Calculated properties

Within DD-PBE0 on HSE06 geometries, a defect pair of Ga on the Al site and Ti on the Al site (GaAl–TiAl) in wurtzite aluminum nitride (charge 0, spin 1/2, about C1 symmetry, nucleus: N with 2 Al at 1.87 Å, 1 Ga at 1.93 Å and 1 Ti at 2.05 Å, 2.05 Å from the atom with the most spin) is found to have an isotropic part of the nitrogen-14 hyperfine tensor of -3.31 MHz, an axial part b of the ¹⁴N hyperfine interaction (A∥ = a_iso + 2b) of 0.96 MHz, a quadrupolar coupling constant CQ for nitrogen-14 of 1.00 MHz and a net unpaired spin inside the atomic Voronoi polyhedron of 0.024 electrons.
A defect pair of Ge on the Si site and a Si-on-N antisite defect (GeSi–SiN) in β-silicon nitride (charge +2, spin 1/2, on the N site with 3 Si at a mean 1.74 Å, about Cs symmetry, nucleus: N with 3 Si at 1.72 to 1.79 Å, 2.5 Å from the atom with the most spin, mean of 2 alike) was studied in DD-PBE0 on HSE06 geometries, where its isotropic part of the nitrogen-14 hyperfine tensor equals 10.1 MHz, its axial part b of the ¹⁴N hyperfine interaction (A∥ = a_iso + 2b) equals 1.84 MHz, its quadrupolar coupling constant CQ for nitrogen-14 equals -1.29 MHz and its net unpaired spin inside the atomic Voronoi polyhedron equals 0.038 electrons.
Within DD-PBE0 on HSE06 geometries, a defect pair of Si on the B site and a B-site vacancy (SiB–VB) in BN (boron nitride) (F-43m) (charge -1, spin 1/2, about Cs symmetry, nucleus: N with 2 B at 1.47 Å and 1 Si at 1.62 Å, 2.64 Å from the atom with the most spin) is found to have an isotropic part of the nitrogen-14 hyperfine tensor of 5.17 MHz, an axial part b of the ¹⁴N hyperfine interaction (A∥ = a_iso + 2b) of 1.89 MHz, a quadrupolar coupling constant CQ for nitrogen-14 of -2.50 MHz and a net unpaired spin inside the atomic Voronoi polyhedron of 0.031 electrons.
Cd on Ga's site next to Mg on Ga's site in wurtzite GaN (P63mc) (charge -1, spin 1/2, about Cs symmetry, nucleus: N with 2 Ga at 1.91 Å, 1 Mg at 2.05 Å and 1 Cd at 2.25 Å, with the most spin) was studied in hybrid DFT (HSE06), where its isotropic part of the nitrogen-14 hyperfine tensor equals 19.6 MHz, its axial part b of the ¹⁴N hyperfine interaction (A∥ = a_iso + 2b) equals 30.8 MHz, its quadrupolar coupling constant CQ for nitrogen-14 equals 4.95 MHz, its asymmetry of the EFG tensor equals 0.47, its net unpaired spin inside the atomic Voronoi polyhedron equals 0.654 electrons and its net s-electron spin within the atom's projector augmented-wave sphere equals 0.015 electrons.